[transition-state theory on r²SCAN+rVV10] a-Al2O3 with a surface OH coverage of 7.2 per nm², reaction O-H* + MoO2Cl2 → O-MoO2Cl* + HCl at a full inhibitor layer of pyridine (bound by pyridine → pyridine*; 0.9 per nm²), 1.11 nm² cell, gas at 10 Pa (remark: not checked against measurements; one patch of a glass that a learned potential made; the slab has a lower form; with estimated vibrations): base-10 logarithm of the per-site net rate in s⁻¹ at 250 °C, assuming no competing reactions = 4.2, base-10 logarithm of the per-site net rate in s⁻¹ at 400 °C, assuming no competing reactions = 4.2, base-10 logarithm of the per-site net rate in s⁻¹ at 550 °C, assuming no competing reactions = 4.1
[transition-state theory on optB88-vdW//r²SCAN+rVV10] bare Mo(110), reaction MoO2Cl2 → MoO2Cl2* (between the inhibitors) at a full inhibitor layer of butanal (bound by butanal → C4H7O* + ½ H2; 5.9 per nm²), 1.54 nm² cell, gas at 10 Pa (remark: not checked against measurements; from a constrained structure, not a true saddle; other bonds change too; the adsorbed precursor is ionized, so this holds only at about one per cell; the top may be a constrained point on the way into the layer; with estimated vibrations): base-10 logarithm of the per-site net rate in s⁻¹ at 250 °C, assuming no competing reactions = -7.3, base-10 logarithm of the per-site net rate in s⁻¹ at 400 °C, assuming no competing reactions = -6.1, base-10 logarithm of the per-site net rate in s⁻¹ at 550 °C, assuming no competing reactions = -7.1
[transition-state theory on optB88-vdW//r²SCAN+rVV10] Cu2O(100) with 5.6 bridging OH per nm² (a model of copper's native oxide), reaction [C4H9O3P]H* + Hf(NMe2)4 → [C4H9O3P]Hf(NMe2)3* + HNMe2 (Hf(NMe2)4 = tetrakis(dimethylamido)hafnium) at a full inhibitor layer of butylphosphonic acid (bound by BuPO3H2 + OH* → PC4H10O3* + H2O; 5.6 per nm²), 1.43 nm² cell, gas at 10 Pa (remark: not checked against measurements; from a constrained structure, not a true saddle; the final products' energy is unknown; with estimated vibrations): base-10 logarithm of the per-site net rate in s⁻¹ at 150 °C, assuming no competing reactions = -64.6, base-10 logarithm of the per-site net rate in s⁻¹ at 250 °C, assuming no competing reactions = -53.3, base-10 logarithm of the per-site net rate in s⁻¹ at 350 °C, assuming no competing reactions = -45.6
[transition-state theory on HSE06-D3(BJ)//r²SCAN+rVV10] dehydrated amorphous SiO2 with 1.4 free OH groups per nm² and strained, exposed Si atoms, reaction O-H* + AsH3 → O-AsH2* + H2, 1.45 nm² cell, gas at 10 Pa (remark: r2SCAN+rVV10 missed its lab check on sticking probabilities; one patch of a glass that a learned potential made; the slab has a lower form; with estimated vibrations): base-10 logarithm of the per-site net rate in s⁻¹ at 150 °C, assuming no competing reactions = -24.9, base-10 logarithm of the per-site net rate in s⁻¹ at 250 °C, assuming no competing reactions = -19.9, base-10 logarithm of the per-site net rate in s⁻¹ at 350 °C, assuming no competing reactions = -16.4, base-10 logarithm of the per-site net rate in s⁻¹ at 450 °C, assuming no competing reactions = -13.9
[transition-state theory on optB88-vdW//r²SCAN+rVV10] clean (111) facet of Cu, reaction [C4H10O3P]* + Ru(tmm)(CO)3 → [C4H10O3P]Ru(tmm)(CO)2* + CO (Ru(tmm)(CO)3 = tricarbonyl(trimethylenemethane)ruthenium) at a full inhibitor layer of butylphosphonic acid (bound by BuPO3H2 → PC4H10O3* + ½ H2; 5.4 per nm²), 1.48 nm² cell, gas at 10 Pa (remark: not checked against measurements; from a constrained structure, not a true saddle; the final products' energy is unknown; with estimated vibrations): base-10 logarithm of the per-site net rate in s⁻¹ at 150 °C, assuming no competing reactions = -60.3, base-10 logarithm of the per-site net rate in s⁻¹ at 250 °C, assuming no competing reactions = -48.9, base-10 logarithm of the per-site net rate in s⁻¹ at 350 °C, assuming no competing reactions = -41.1
[transition-state theory on optB88-vdW//r²SCAN+rVV10] Si(100)-(2×1), with one H on each dimer atom, reaction BuPO3H2 → O2P(OH)Bu* + H* (by O-H scission, opening one of the surface's Si-Si bonds; BuPO3H2 = butylphosphonic acid), 1.18 nm² cell, gas at 10 Pa (remark: r2SCAN+rVV10 missed its lab check on sticking probabilities; a lower path may exist; the product can fall back, so it assumes a further step that takes 1 s; with estimated vibrations): base-10 logarithm of the per-site net rate in s⁻¹ at 150 °C, assuming no competing reactions = -6.3, base-10 logarithm of the per-site net rate in s⁻¹ at 250 °C, assuming no competing reactions = -5.6, base-10 logarithm of the per-site net rate in s⁻¹ at 350 °C, assuming no competing reactions = -5.3, base-10 logarithm of the per-site net rate in s⁻¹ at 450 °C, assuming no competing reactions = -6.3
[transition-state theory on HSE06-D3(BJ)//r²SCAN+rVV10] amorphous Si2N2O functionalized with NH2 at 1.7/nm², OH at 3.4/nm² and NH at 3.4/nm², reaction O-H* + SiMe3(NMe2) → O-SiMe3* + HNMe2 (SiMe3(NMe2) = (dimethylamino)trimethylsilane), 1.18 nm² cell, gas at 10 Pa (remark: r2SCAN+rVV10 missed its lab check on sticking probabilities; its edge-sharing tetrahedra may be unusually reactive; one patch of a glass that a learned potential made; the slab has a lower form): base-10 logarithm of the per-site net rate in s⁻¹ at 150 °C, assuming no competing reactions = -0.5, base-10 logarithm of the per-site net rate in s⁻¹ at 250 °C, assuming no competing reactions = -0.9, base-10 logarithm of the per-site net rate in s⁻¹ at 350 °C, assuming no competing reactions = -1.2, base-10 logarithm of the per-site net rate in s⁻¹ at 450 °C, assuming no competing reactions = -1.4
[transition-state theory on r²SCAN+rVV10] hydroxylated m-ZrO2(-111) surface (4.5 bridging OH/nm²), reaction Ru(tmm)(CO)3 → Ru(tmm)(CO)2* + CO (Ru(tmm)(CO)3 = tricarbonyl(trimethylenemethane)ruthenium) at a full inhibitor layer of acetic acid (bound by AcOH + OH* → C2H3O2* + H2O; 4.5 per nm²), 1.33 nm² cell, gas at 10 Pa (remark: not checked against measurements; from a constrained structure, not a true saddle; the final products' energy is unknown; with estimated vibrations): base-10 logarithm of the per-site net rate in s⁻¹ at 150 °C, assuming no competing reactions = -34.1, base-10 logarithm of the per-site net rate in s⁻¹ at 250 °C, assuming no competing reactions = -27.8, base-10 logarithm of the per-site net rate in s⁻¹ at 350 °C, assuming no competing reactions = -23.4
[transition-state theory on r²SCAN+rVV10] amorphous HfO2 with 6.7 OH per nm², reaction HfCl4 → HfCl3* + Cl* at a full inhibitor layer of butylphosphonic acid (bound by BuPO3H2 + OH* → PC4H10O3* + H2O; 3.3 per nm²), less one molecule per cell,, 1.19 nm² cell, gas at 10 Pa (remark: not checked against measurements; an unconfirmed saddle; one patch of a glass that a learned potential made; the product can fall back, so it assumes a further step that takes 1 s; with estimated vibrations): base-10 logarithm of the per-site net rate in s⁻¹ at 150 °C, assuming no competing reactions = -0.4, base-10 logarithm of the per-site net rate in s⁻¹ at 250 °C, assuming no competing reactions = -0.1, base-10 logarithm of the per-site net rate in s⁻¹ at 350 °C, assuming no competing reactions = -0.1
[transition-state theory on rev-vdW-DF2//r²SCAN+rVV10] pristine TiN(100), reaction C4H9S* + H2O → BuSH + OH* at a full inhibitor layer of butanethiol (bound by BuSH → C4H9S* + ½ H2; 5.6 per nm²), 1.78 nm² cell, gas at 10 Pa (remark: r2SCAN+rVV10 missed its lab check on layers' densities and losses; includes a rearrangement of the surface; the loss may only thin the layer): base-10 logarithm of the per-site net rate in s⁻¹ at 150 °C, assuming no competing reactions = 4.8, base-10 logarithm of the per-site net rate in s⁻¹ at 250 °C, assuming no competing reactions = 4.7, base-10 logarithm of the per-site net rate in s⁻¹ at 350 °C, assuming no competing reactions = 4.6, base-10 logarithm of the per-site net rate in s⁻¹ at 450 °C, assuming no competing reactions = 4.4
[transition-state theory on ωB97M-V//r²SCAN+rVV10] β-Si3N4(0001) with 6.0 OH/nm² and 6.0 NH/nm², reaction C3H9OSi* + H* → C3H10OSi at a full inhibitor layer of (dimethylamino)trimethylsilane (bound by SiMe3(NMe2) + H* → SiC3H9* + C2H7N; 2.0 per nm²), 1.50 nm² cell (remark: r2SCAN+rVV10 missed its lab check on layers' densities and losses; no saddle was found; the product isn't quite the equation's; the slab has a lower form): base-10 logarithm of the per-site net rate in s⁻¹ at 150 °C, assuming no competing reactions = -32.4, base-10 logarithm of the per-site net rate in s⁻¹ at 250 °C, assuming no competing reactions = -22.6, base-10 logarithm of the per-site net rate in s⁻¹ at 350 °C, assuming no competing reactions = -15.9, base-10 logarithm of the per-site net rate in s⁻¹ at 450 °C, assuming no competing reactions = -11.1
[transition-state theory on r²SCAN+rVV10] bare W(110), reaction HfCp(NMe2)3 → C11H22HfN3* + H* (by C-H scission; HfCp(NMe2)3 = (cyclopentadienyl)tris(dimethylamido)hafnium) at a full inhibitor layer of methanethiol (bound by MeSH → CH3S* + ½ H2; 8.1 per nm²), less one molecule per cell,, 1.48 nm² cell, gas at 10 Pa (remark: not checked against measurements; a product has no bond to the surface, and might desorb; an unconfirmed saddle; assumes that the H is carried off; the reference layer relaxed to a lower form; with estimated vibrations): base-10 logarithm of the per-site net rate in s⁻¹ at 150 °C, assuming no competing reactions = -25.0, base-10 logarithm of the per-site net rate in s⁻¹ at 250 °C, assuming no competing reactions = -21.6, base-10 logarithm of the per-site net rate in s⁻¹ at 350 °C, assuming no competing reactions = -19.2
[transition-state theory on optB88-vdW//r²SCAN+rVV10] OH-terminated a-MoO3 (4.1 OH/nm²) as a model for molybdenum native oxide, reaction O-H* + HfCl4 → O-HfCl3* + HCl at a full inhibitor layer of butanethiol (bound by BuSH + OH* → C4H9S* + H2O; 4.1 per nm²), less one molecule per cell,, 1.46 nm² cell, gas at 10 Pa (remark: not checked against measurements; from a constrained structure, not a true saddle; one patch of a glass that a learned potential made; the products lie above the transition state; the separated products may be too high; with estimated vibrations): base-10 logarithm of the per-site net rate in s⁻¹ at 150 °C, assuming no competing reactions = 3.9, base-10 logarithm of the per-site net rate in s⁻¹ at 250 °C, assuming no competing reactions = 4.1, base-10 logarithm of the per-site net rate in s⁻¹ at 350 °C, assuming no competing reactions = 4.0
[transition-state theory on r²SCAN+rVV10] clean (0001) facet of Co, reaction Ru(tmm)(CO)3 → C7H5O3Ru* + H* (by C-H scission; Ru(tmm)(CO)3 = tricarbonyl(trimethylenemethane)ruthenium) at a full inhibitor layer of acetylacetone (enol) (bound by Hacac → C5H7O2* + ½ H2; 2.7 per nm²), less one molecule per cell,, 1.47 nm² cell, gas at 10 Pa (remark: not checked against measurements; an unconfirmed saddle; assumes that the H is carried off; no path to this product was searched; the inhibitors move aside, over an unknown barrier; with estimated vibrations): base-10 logarithm of the per-site net rate in s⁻¹ at 150 °C, assuming no competing reactions = 4.2, base-10 logarithm of the per-site net rate in s⁻¹ at 250 °C, assuming no competing reactions = 4.2, base-10 logarithm of the per-site net rate in s⁻¹ at 350 °C, assuming no competing reactions = 4.1
[transition-state theory on optB88-vdW//r²SCAN+rVV10] amorphous WO3 with 4.1 OH per nm² (a model of tungsten's native oxide), reaction O-H* + MoO2Br2 → O-MoO2Br* + HBr, 1.46 nm² cell, gas at 10 Pa (remark: r2SCAN+rVV10 missed its lab check on sticking probabilities; one patch of a glass that a learned potential made): base-10 logarithm of the per-site net rate in s⁻¹ at 150 °C, assuming no competing reactions = 0.7, base-10 logarithm of the per-site net rate in s⁻¹ at 250 °C, assuming no competing reactions = 0.3, base-10 logarithm of the per-site net rate in s⁻¹ at 350 °C, assuming no competing reactions = 0.1, base-10 logarithm of the per-site net rate in s⁻¹ at 450 °C, assuming no competing reactions = -0.1
[transition-state theory on optB88-vdW//r²SCAN+rVV10] bare C54-TiSi2(001), reaction MoCp2H2 → MoH2(C5H5)* + C5H5* (MoCp2H2 = bis(cyclopentadienyl)dihydridomolybdenum), 1.57 nm² cell, gas at 10 Pa (remark: r2SCAN+rVV10 missed its lab check on sticking probabilities; a higher saddle may lie on the way; other bonds change too; the adsorbed molecule has a nearly broken bond; the slab has a lower form; with estimated vibrations): base-10 logarithm of the per-site net rate in s⁻¹ at 150 °C, assuming no competing reactions = 2.9, base-10 logarithm of the per-site net rate in s⁻¹ at 250 °C, assuming no competing reactions = 4.1, base-10 logarithm of the per-site net rate in s⁻¹ at 350 °C, assuming no competing reactions = 4.1, base-10 logarithm of the per-site net rate in s⁻¹ at 450 °C, assuming no competing reactions = 4.1
[transition-state theory on rev-vdW-DF2//r²SCAN+rVV10] clean (0001) facet of Ru, reaction [C5H5N]* + Ru(PhEt)(Et-chd) → [C5H5N]Ru(PhEt)* + Et-chd (Ru(PhEt)(Et-chd) = (1-ethyl-1,4-cyclohexadiene)(ethylbenzene)ruthenium) at a full inhibitor layer of pyridine (bound by pyridine → pyridine*; 2.5 per nm²), 1.57 nm² cell, gas at 10 Pa (remark: not checked against measurements; a spectator ligand has slipped on or left its metal; from a constrained structure, not a true saddle; with estimated vibrations): base-10 logarithm of the per-site net rate in s⁻¹ at 150 °C, assuming no competing reactions = -14.9, base-10 logarithm of the per-site net rate in s⁻¹ at 250 °C, assuming no competing reactions = -12.1, base-10 logarithm of the per-site net rate in s⁻¹ at 350 °C, assuming no competing reactions = -10.2
[transition-state theory on rev-vdW-DF2//r²SCAN+rVV10] a-Ta2O5 with a surface OH coverage of 4.7 per nm², reaction Ru(tmm)(CO)3 → Ru(tmm)(CO)2* + CO (Ru(tmm)(CO)3 = tricarbonyl(trimethylenemethane)ruthenium) at a full inhibitor layer of bis(dimethylamino)dimethylsilane (bound by SiMe2(NMe2)2 + H* → SiC4H12N* + C2H7N; 3.1 per nm²), less one molecule per cell,, 1.27 nm² cell, gas at 10 Pa (remark: not checked against measurements; one patch of a glass that a learned potential made; other bonds change too; the slab has a lower form; with estimated vibrations): base-10 logarithm of the per-site net rate in s⁻¹ at 150 °C, assuming no competing reactions = -18.9, base-10 logarithm of the per-site net rate in s⁻¹ at 250 °C, assuming no competing reactions = -15.5, base-10 logarithm of the per-site net rate in s⁻¹ at 350 °C, assuming no competing reactions = -13.1
[transition-state theory on ωB97M-V//r²SCAN+rVV10] amorphous TiO2 with 4.1 OH per nm², reaction O-H* + HfCl4 → O-HfCl3* + HCl at a full inhibitor layer of acetylacetone (enol) (bound by Hacac + OH* → C5H7O2* + H2O; 2.0 per nm²), less one molecule per cell,, 1.46 nm² cell, gas at 10 Pa (remark: not checked against measurements; one patch of a glass that a learned potential made; with estimated vibrations): base-10 logarithm of the per-site net rate in s⁻¹ at 150 °C, assuming no competing reactions = 1.8, base-10 logarithm of the per-site net rate in s⁻¹ at 250 °C, assuming no competing reactions = 3.7, base-10 logarithm of the per-site net rate in s⁻¹ at 350 °C, assuming no competing reactions = 4.1